One impact of a neutral 25 eV Ar atom on α-cristobalite SiO2(101) with 4.9 Cl per nm² (incident along the normal, on a line that passes 1.52 Å from Cl 1.5 Å above the top and 1.48 Å from Si 0.5 Å below the top, slab at 0 K, depths below the host's highest atom, negative above it) was studied in r2SCAN molecular dynamics (remark: one trajectory, not a mean), where its depth of the projectile (at 34 fs) equals -1.64 Å, its depth of the projectile (at 42 fs) equals -1.06 Å, its depth of the projectile (at 58.5 fs) equals 0.06 Å, its depth of the projectile (at 83.8 fs) equals 1.29 Å, its depth of the projectile (at 115.4 fs) equals 2.58 Å and its depth of the projectile (at 198.5 fs) equals 2.62 Å.
Within r2SCAN molecular dynamics, one impact of a neutral 5 eV O atom on bare TiN(100) (incident along the normal, aimed at a point 0.1 Å from the highest Ti atom, on a line that passes 0.10 Å from Ti 0.2 Å below the top and 0.10 Å from N 2.2 Å below the top, slab at 0 K, depths below the host's highest atom, negative above it) (remark: one trajectory, not a mean) is found to have a depth of the projectile (at 43.3 fs) of -2.61 Å.
Within r2SCAN molecular dynamics, one impact of a neutral 25 eV Ar atom on unterminated amorphous InGaZnO₄ (incident along the normal, on a line that passes 0.86 Å from O 2.0 Å below the top and 1.02 Å from Zn 2.0 Å below the top, slab at 0 K, depths below the host's highest atom, negative above it) (remark: one trajectory, not a mean; a learned potential made the glass) is found to have a depth of the projectile (at 1.2 fs) of -1.72 Å, a depth of the projectile (at 7.1 fs) of -1.07 Å, a depth of the projectile (at 13 fs) of -0.42 Å, a depth of the projectile (at 19 fs) of 0.23 Å, a depth of the projectile (at 27.9 fs) of 0.96 Å and a depth of the projectile (at 50.4 fs) of 0.97 Å.
Within r2SCAN molecular dynamics, one impact of a neutral 5 eV H atom on bare Si0.5Ge0.5(100), with buckled dimers (p(2×2)) (incident along the normal, aimed at a point 0.1 Å from the highest Si atom, on a line that passes 0.10 Å from Si 0.9 Å below the top and 1.97 Å from Ge 3.1 Å below the top, slab at 0 K, depths below the host's highest atom, negative above it) (remark: one trajectory, not a mean) is found to have a depth of the projectile (at 0.3 fs) of -2.11 Å, a depth of the projectile (at 2.3 fs) of -1.48 Å, a depth of the projectile (at 4.2 fs) of -0.84 Å, a depth of the projectile (at 6 fs) of -0.22 Å, a depth of the projectile (at 6.9 fs) of -0.02 Å and a depth of the projectile (at 9.1 fs) of -0.47 Å.
One impact of a neutral 15 eV Ar atom on clean Si(100)-p(2×2) asymmetric-dimer surface after addition of 13.5 F/nm² (incident along the normal, on a line that passes 0.72 Å from F 1.0 Å above the top and 1.81 Å from Si 0.2 Å below the top, slab at 0 K, depths below the host's highest atom, negative above it) was studied in r2SCAN molecular dynamics (remark: one trajectory, not a mean), where its depth of the projectile (at 80.7 fs) equals -1.30 Å, its depth of the projectile (at 113.7 fs) equals -1.54 Å, its depth of the projectile (at 146.6 fs) equals -1.92 Å, its depth of the projectile (at 206.5 fs) equals -2.71 Å and its depth of the projectile (at 236.5 fs) equals -3.12 Å.
One impact of a neutral 25 eV Ar atom on free sheet of graphene (incident along the normal, aimed at a point 0.1 Å from the highest C atom, on a line that passes 0.10 Å from C at the top and 1.36 Å from C at the top, slab at 0 K, depths below the host's highest atom, negative above it) was studied in r2SCAN molecular dynamics (remark: one trajectory, not a mean), where its depth of the projectile (at 1.2 fs) equals -3.42 Å, its depth of the projectile (at 7.1 fs) equals -2.77 Å, its depth of the projectile (at 13.1 fs) equals -2.12 Å, its depth of the projectile (at 19.8 fs) equals -1.49 Å, its depth of the projectile (at 23.1 fs) equals -1.24 Å and its depth of the projectile (at 33.3 fs) equals -0.82 Å.
One impact of a neutral 25 eV Ar atom on β-Si₃N₄(0001) with 6.0 NH₂ and 6.0 NH groups per nm², Cl-substituted at 6.0 NH₂ sites per nm² (incident along the normal, on a line that passes 0.08 Å from H 0.7 Å above the top and 0.49 Å from N 0.1 Å below the top, slab at 0 K, depths below the host's highest atom, negative above it) was studied in r2SCAN molecular dynamics (remark: one trajectory, not a mean), where its depth of the projectile (at 1.2 fs) equals -4.60 Å, its depth of the projectile (at 7.1 fs) equals -3.95 Å, its depth of the projectile (at 13 fs) equals -3.31 Å, its depth of the projectile (at 19 fs) equals -2.66 Å, its depth of the projectile (at 25.1 fs) equals -2.04 Å and its depth of the projectile (at 32.7 fs) equals -1.38 Å.
One impact of a neutral 25 eV Ar atom on aminated monoclinic HfO2(001), with 3.8 bridging NH2 and 3.8 bridging OH per nm², after adding 3.8 HF per nm² (incident along the normal, on a line that passes 0.12 Å from F 0.3 Å above the top and 1.94 Å from Hf 0.8 Å below the top, slab at 0 K, depths below the host's highest atom, negative above it) was studied in r2SCAN molecular dynamics (remark: one trajectory, not a mean), where its depth of the projectile (at 1.2 fs) equals -3.82 Å, its depth of the projectile (at 7.1 fs) equals -3.17 Å, its depth of the projectile (at 13 fs) equals -2.52 Å, its depth of the projectile (at 19 fs) equals -1.90 Å, its depth of the projectile (at 22.7 fs) equals -1.57 Å and its depth of the projectile (at 29.2 fs) equals -1.22 Å.
One impact of a neutral 25 eV H atom on unterminated amorphous Al₂O₃ (incident along the normal, aimed at a point 0.1 Å from the highest Al atom, on a line that passes 0.10 Å from Al 0.5 Å below the top and 1.69 Å from O at the top, slab at 0 K, depths below the host's highest atom, negative above it) was studied in r2SCAN molecular dynamics (remark: one trajectory, not a mean; a learned potential made the glass), where its depth of the projectile (at 5.7 fs) equals -0.77 Å, its depth of the projectile (at 6.7 fs) equals -1.35 Å, its depth of the projectile (at 7.6 fs) equals -1.94 Å and its depth of the projectile (at 8.6 fs) equals -2.52 Å.
One impact of a neutral 15 eV Ar atom on monolayer of WSe2 (incident along the normal, on a line that passes 0.51 Å from Se at the top and 1.48 Å from W 1.7 Å below the top, slab at 0 K, depths below the host's highest atom, negative above it) was studied in r2SCAN molecular dynamics (remark: one trajectory, not a mean), where its depth of the projectile (at 1.3 fs) equals -3.84 Å, its depth of the projectile (at 8.9 fs) equals -3.19 Å, its depth of the projectile (at 16.6 fs) equals -2.54 Å, its depth of the projectile (at 24.9 fs) equals -1.90 Å, its depth of the projectile (at 31.3 fs) equals -1.55 Å and its depth of the projectile (at 40.8 fs) equals -1.42 Å.